Computed values

We ran r2SCAN ΔSCF on r2SCAN+rVV10 geometries on an O atom (in C6H15O3Si; bonded to C and Si) of the adsorbed product of the step O-H* + Si(OEt)4 → O-Si(OEt)3* + EtOH on am-InGaZnO4 with a surface OH concentration of 6.9 per nm² (θ = 0.86 nm⁻²) (remark: not checked against measurements; one small patch, and a learned potential made the glass; the surface is metastable, as it has a lower form; the product may have lower forms) and found that its core-level O 1s binding-energy shift (relative to O bonded to C and Si in gaseous Si(OEt)4) is -0.73 eV, its initial-state part of the O 1s shift (relative to O bonded to C and Si in gaseous Si(OEt)4) is 0.09 eV and its final-state (screening) part of the O 1s shift (relative to O bonded to C and Si in gaseous Si(OEt)4) is -0.82 eV.